Compound, Case, Theory, Remark, Result
Sc in place of Ga paired with O in place of N at the 180° domain wall on (10-10) in wurtzite GaN, "the zigzag inversion boundary IDB*, charge +1, defect at (0.333, 0.667, 0) and (0.333, 0.667, -0.5) of the non-polar parent's cell, one defect per 99 Å² of wall, wall moving held flat", HSE06 on r²SCAN+rVV10 geometries, "not checked against measurements; uncorrected for its images' field, which can attract the wall", barrier for the wall to step through the defect (easier direction) 3.307 eV; barrier for the wall to step through the defect (harder direction) 3.383 eV; highest overall climb for the wall to pass the defect (easier direction) 3.473 eV; highest overall climb for the wall to pass the defect (harder direction) 3.723 eV
Y_Zr + V_O complex at the (010)-plane 180° domain wall in Pca2₁ orthorhombic ZrO2, "sign change of the tetragonal order parameter at a locally Pbca wall, polar sheets in register, charge +1 defect at (x, y, z) = (0, 0, 0) and (0.25, -0.25, -0.25) of the nonpolar parent cell, 3-fold O site, one such defect every 54 Å² of wall, O crosses the metal plane during wall migration", HSE06 on r²SCAN+rVV10 geometries, "not checked against measurements; the defect partly reverses its neighbours; the defect changes its form as the wall passes; a layer can be half reversed, so the wall's places are only nominal; a lower path may be missing; uncorrected for its images' field, which can attract the wall", barrier for the wall to step through the defect (easier direction) 1.113 eV; barrier for the wall to step through the defect (harder direction) 1.318 eV; highest overall climb for the wall to pass the defect (easier direction) 1.372 eV; highest overall climb for the wall to pass the defect (harder direction) 1.519 eV
Sr dopant on the Pb sublattice at the (100)-plane 180° domain wall in tetragonal PbTiO3, "a and b constrained to SrTiO3 substrate values, total defect charge q = 0, defect at x, y, z = (0, 0, 0) in the non-polar parent phase cell, one per 65 Å² of wall area, no bowing or kinks during wall motion", LDA on r²SCAN+rVV10 geometries, not checked against measurements; may not be converged with the cell's length, barrier for the wall to step through the defect (easier direction) 0.295 eV; barrier for the wall to step through the defect (harder direction) 0.397 eV; highest overall climb for the wall to pass the defect (easier direction) 0.465 eV; highest overall climb for the wall to pass the defect (harder direction) 0.473 eV; barrier for the same area of wall without the defect 0.360 eV
Gd_Hf at the 180° domain wall on (010) in polar orthorhombic HfO2 (space group Pca2_1), "no sign change of the tetragonal X_2⁻ mode, polar layers in register, net charge -1, defect at fractional position (0, 0, 0) of the nonpolar parent, wall area 53 Å² per defect, wall migration by the shift-inside path (O stays in its cation tetrahedron)", LDA on r²SCAN+rVV10 geometries, "not checked against measurements; no true barrier, as the top lies below an end in this method; uncorrected for its images' field, which can attract the wall", barrier for the wall to step through the defect (easier direction) -0.007 eV; barrier for the wall to step through the defect (harder direction) 0.273 eV
Yb in place of Al at the 180° domain wall on (10-10) in wurtzite AlN, "the zigzag inversion boundary IDB*, charge 0, one defect per 93 Å² of wall, wall moving held flat", r²SCAN+rVV10, not checked against measurements, barrier for the wall to step through the defect (easier direction) 3.225 eV; barrier for the wall to step through the defect (harder direction) 3.345 eV; highest overall climb for the wall to pass the defect (easier direction) 3.307 eV; highest overall climb for the wall to pass the defect (harder direction) 3.345 eV; barrier for the same area of wall without the defect 3.109 eV
Gd in place of Hf at the 180° domain wall on (100) in polar orthorhombic (Pca21) Hf0.5Zr0.5O2, "with the tetragonal pattern kept and the polar layers in register, cations ordered in planes that alternate along c, charge -1, defect at (0, 0, 0) of the non-polar parent's cell, one defect per 51 Å² of wall, wall moving with oxygen staying in its cation tetrahedron", PBEsol on r²SCAN+rVV10 geometries, "not checked against measurements; the fixed cell favours places midway through a step; depends on the cell's width; uncorrected for its images' field, which can attract the wall", barrier for the wall to step through the defect (easier direction) 0.041 eV; barrier for the wall to step through the defect (harder direction) 0.042 eV; highest overall climb for the wall to pass the defect (easier direction) 0.360 eV; highest overall climb for the wall to pass the defect (harder direction) 0.371 eV
Ta_Hf at the 180° domain wall on (100) in polar orthorhombic Hf0.5Zr0.5O2 (space group Pca2_1), "with the tetragonal pattern reversed and the polar layers in register, cations ordered in planes that alternate along c, charge +1, defect at (0, 0, 0) of the non-polar parent's cell, one defect per 51 Å² of wall, wall moving with oxygen crossing the cation plane", LDA on r²SCAN+rVV10 geometries, "not checked against measurements; uncorrected for its images' field, which can attract the wall", barrier for the wall to step through the defect (easier direction) 0.159 eV; barrier for the wall to step through the defect (harder direction) 0.236 eV; highest overall climb for the wall to pass the defect (easier direction) 0.219 eV; highest overall climb for the wall to pass the defect (harder direction) 0.236 eV
Y in place of Al at the 180° domain wall on (10-10) in wurtzite AlN, "the zigzag inversion boundary IDB*, at +2% biaxial strain across the polar axis, charge 0, one defect per 93 Å² of wall, wall moving held flat", LDA on r²SCAN+rVV10 geometries, not checked against measurements, barrier for the wall to step through the defect (easier direction) 2.372 eV; barrier for the wall to step through the defect (harder direction) 2.578 eV; highest overall climb for the wall to pass the defect (easier direction) 2.532 eV; highest overall climb for the wall to pass the defect (harder direction) 2.578 eV; barrier for the same area of wall without the defect 2.367 eV
Zn-for-Ga substitution at the (10-10) 180° domain wall of wurtzite-structure GaN, "IDB* zigzag inversion boundary, net charge -1 on the defect, defect density on the wall 1 per 99 Å², wall moving as a whole flat front", r²SCAN on r²SCAN+rVV10 geometries, "not checked against measurements; uncorrected for its images' field, which can attract the wall", barrier for the wall to step through the defect (easier direction) 3.392 eV; barrier for the wall to step through the defect (harder direction) 3.576 eV; highest overall climb for the wall to pass the defect (easier direction) 3.549 eV; highest overall climb for the wall to pass the defect (harder direction) 3.576 eV
Hf_Zr at the 180° domain wall on (100) in polar orthorhombic Hf0.5Zr0.5O2 (space group Pca2_1), "tetragonal pattern preserved, polar layers aligned, layered cation ordering alternating along c, charge state 0, defect at (0.5, 0, 0.5) in the nonpolar parent cell, one defect per 51 Å² of wall area, wall motion with O remaining inside its cation tetrahedron", LDA on r²SCAN+rVV10 geometries, not checked against measurements; the fixed cell favours places midway through a step; depends on the cell's width, barrier for the wall to step through the defect (easier direction) 0.312 eV; barrier for the wall to step through the defect (harder direction) 0.312 eV; highest overall climb for the wall to pass the defect (easier direction) 0.312 eV; highest overall climb for the wall to pass the defect (harder direction) 0.312 eV
Sn dopant on the Ti sublattice at the (100)-plane 180° domain wall in tetragonal PbTiO3, "a and b constrained to SrTiO3 substrate values, total defect charge q = 0, defect at x, y, z = (0.5, 0.5, 0.5) in the non-polar parent phase cell, one per 65 Å² of wall area, no bowing or kinks during wall motion", r²SCAN on r²SCAN+rVV10 geometries, not checked against measurements, barrier for the wall to step through the defect (easier direction) 0.201 eV; barrier for the wall to step through the defect (harder direction) 0.201 eV; highest overall climb for the wall to pass the defect (easier direction) 0.449 eV; highest overall climb for the wall to pass the defect (harder direction) 0.450 eV; barrier for the same area of wall without the defect 0.331 eV
Fe dopant on the Ti sublattice at the (100)-plane 180° domain wall in tetragonal PbTiO3, "a and b constrained to SrTiO3 substrate values, total defect charge q = -1, defect at x, y, z = (0.5, 0.5, 0.5) in the non-polar parent phase cell, one per 65 Å² of wall area, no bowing or kinks during wall motion", r²SCAN+rVV10, "not checked against measurements; uncorrected for its images' field, which can attract the wall", barrier for the wall to step through the defect (easier direction) 0.215 eV; barrier for the wall to step through the defect (harder direction) 0.217 eV; highest overall climb for the wall to pass the defect (easier direction) 0.378 eV; highest overall climb for the wall to pass the defect (harder direction) 0.379 eV
H⁺ bonded to O at the 180° (11-20) domain wall in wurtzite ZnO, "armchair polarity-inversion boundary, defect charge +1, one per 116 Å² of interface, migration without kinks or bulging", r²SCAN on r²SCAN+rVV10 geometries, "not checked against measurements; the defect partly reverses its neighbours; uncorrected for its images' field, which can attract the wall", barrier for the wall to step through the defect (easier direction) 0.848 eV; barrier for the wall to step through the defect (harder direction) 0.848 eV; highest overall climb for the wall to pass the defect (easier direction) 1.311 eV; highest overall climb for the wall to pass the defect (harder direction) 1.312 eV
N in place of O at the 180° domain wall on (100) in tetragonal BaTiO3, "with a and b clamped to SrTiO3, charge -1, defect at (0.5, 0.5, 0) of the non-polar parent's cell, one defect per 65 Å² of wall, wall moving held flat", r²SCAN+rVV10, "not checked against measurements; uncorrected for its images' field, which can attract the wall", barrier for the wall to step through the defect (easier direction) 0.263 eV; barrier for the wall to step through the defect (harder direction) 0.263 eV; highest overall climb for the wall to pass the defect (easier direction) 0.304 eV; highest overall climb for the wall to pass the defect (harder direction) 0.305 eV
Ta_Zr at the 180° domain wall on (010) in polar orthorhombic ZrO2 (space group Pca2_1), "tetragonal order parameter of opposite sign on the two sides, polar layers in registry, local Pbca stacking, charge q = +1, defect at (0, 0, 0) referred to the nonpolar parent cell, 54 Å² of wall per defect, wall moves by O shifting across the cation plane", r²SCAN on r²SCAN+rVV10 geometries, "not checked against measurements; uncorrected for its images' field, which can attract the wall", barrier for the wall to step through the defect (easier direction) 0.806 eV; barrier for the wall to step through the defect (harder direction) 0.806 eV; highest overall climb for the wall to pass the defect (easier direction) 0.849 eV; highest overall climb for the wall to pass the defect (harder direction) 0.851 eV
a vacancy of O at the 180° domain wall on (100) in tetragonal BaTiO3, "with a and b clamped to SrTiO3, charge +2, defect at (0, 0.5, 0.5) of the non-polar parent's cell, one defect per 65 Å² of wall, wall moving held flat", HSE06 on r²SCAN+rVV10 geometries, "not checked against measurements; uncorrected for its images' field, which can attract the wall; may not be converged with the cell's length", barrier for the wall to step through the defect (easier direction) 0.354 eV; barrier for the wall to step through the defect (harder direction) 0.390 eV; highest overall climb for the wall to pass the defect (easier direction) 0.459 eV; highest overall climb for the wall to pass the defect (harder direction) 0.460 eV
Si-for-Al substitution at the (10-10) 180° domain wall of wurtzite-structure AlN, "IDB* zigzag inversion boundary, net charge +1 on the defect, defect density on the wall 1 per 93 Å², wall moving as a whole flat front", LDA on r²SCAN+rVV10 geometries, "not checked against measurements; uncorrected for its images' field, which can attract the wall", barrier for the wall to step through the defect (easier direction) 3.424 eV; barrier for the wall to step through the defect (harder direction) 3.562 eV; highest overall climb for the wall to pass the defect (easier direction) 3.470 eV; highest overall climb for the wall to pass the defect (harder direction) 3.562 eV
Sn_Nb defect at the (11-20) 180° domain wall in R3c LiNbO3, "Y-wall, charge state -1, defect site (0.5, 0.5, 0.5) in rhombohedral coordinates of the non-polar reference structure, 82 Å² wall area per defect", LDA on r²SCAN+rVV10 geometries, "not checked against measurements; uncorrected for its images' field, which can attract the wall", barrier for the wall to step through the defect (easier direction) 0.126 eV; barrier for the wall to step through the defect (harder direction) 0.127 eV; highest overall climb for the wall to pass the defect (easier direction) 0.263 eV; highest overall climb for the wall to pass the defect (harder direction) 0.266 eV
Si_Hf + V_O complex at the (010)-plane 180° domain wall in Pca2₁ orthorhombic HfO2, "sign change of the tetragonal order parameter at a locally Pbca wall, polar sheets in register, charge 0 defect at (x, y, z) = (0, 0, 0) and (0.25, -0.25, 0.25) of the nonpolar parent cell, 3-fold O site, one such defect every 53 Å² of wall, O crosses the metal plane during wall migration", PBEsol on r²SCAN+rVV10 geometries, not checked against measurements, barrier for the wall to step through the defect (easier direction) 0.406 eV; barrier for the wall to step through the defect (harder direction) 0.856 eV; highest overall climb for the wall to pass the defect (easier direction) 1.457 eV; highest overall climb for the wall to pass the defect (harder direction) 1.531 eV; barrier for the same area of wall without the defect 0.806 eV
Sc substituting for Al paired with O substituting for N at the 180° domain wall on (11-20) in wurtzite AlN, "armchair inversion DW, two-site defect carrying charge +1 at (0.333, 0.667, 0) and (0.333, 0.667, -0.5) in the high-symmetry nonpolar cell, 1 per 107 Å² of DW, motion in the flat-wall approximation", LDA on r²SCAN+rVV10 geometries, "not checked against measurements; uncorrected for its images' field, which can attract the wall", barrier for the wall to step through the defect (easier direction) 1.579 eV; barrier for the wall to step through the defect (harder direction) 1.731 eV; highest overall climb for the wall to pass the defect (easier direction) 2.074 eV; highest overall climb for the wall to pass the defect (harder direction) 2.320 eV
S in place of O at the 180° domain wall on (21-30) in wurtzite ZnO, "an IDB* with a kink every 2½ cells, whose step moves those kinks, charge 0, one defect per 89 Å² of wall", HSE06 on r²SCAN+rVV10 geometries, not checked against measurements, barrier for the wall to step through the defect (easier direction) 0.400 eV; barrier for the wall to step through the defect (harder direction) 0.407 eV; highest overall climb for the wall to pass the defect (easier direction) 0.546 eV; highest overall climb for the wall to pass the defect (harder direction) 0.562 eV; barrier for the same area of wall without the defect 0.486 eV
Sc in place of Al at the 180° domain wall on (10-10) in wurtzite AlN, "the zigzag inversion boundary IDB*, charge 0, one defect per 93 Å² of wall, wall moving held flat", r²SCAN on r²SCAN+rVV10 geometries, not checked against measurements, barrier for the wall to step through the defect (easier direction) 3.089 eV; barrier for the wall to step through the defect (harder direction) 3.205 eV; highest overall climb for the wall to pass the defect (easier direction) 3.184 eV; highest overall climb for the wall to pass the defect (harder direction) 3.205 eV; barrier for the same area of wall without the defect 3.110 eV
proton bound to O at the 180° domain wall on (100) in tetragonal BaTiO3, "a and b constrained to SrTiO3 substrate values, total defect charge q = +1, defect at x, y, z = (0.5, 0.5, 0) in the non-polar parent phase cell, one per 65 Å² of wall area, no bowing or kinks during wall motion", PBEsol on r²SCAN+rVV10 geometries, "not checked against measurements; uncorrected for its images' field, which can attract the wall", barrier for the wall to step through the defect (easier direction) 0.169 eV; barrier for the wall to step through the defect (harder direction) 0.179 eV; highest overall climb for the wall to pass the defect (easier direction) 0.337 eV; highest overall climb for the wall to pass the defect (harder direction) 0.338 eV
Sm_Hf at the 180° domain wall on (010) in polar orthorhombic Hf0.5Zr0.5O2 (space group Pca2_1), "cations ordered in alternating (001) layers, Pbca-type wall reversing the tetragonal pattern but keeping polar-layer registry, q = -1 defect on the (0, 0, 0) site of the paraelectric parent cell, one per 53 Å² of wall, switching path with O going through the cation plane", HSE06 on r²SCAN+rVV10 geometries, "not checked against measurements; uncorrected for its images' field, which can attract the wall", barrier for the wall to step through the defect (easier direction) 0.934 eV; barrier for the wall to step through the defect (harder direction) 0.982 eV; highest overall climb for the wall to pass the defect (easier direction) 0.934 eV; highest overall climb for the wall to pass the defect (harder direction) 0.983 eV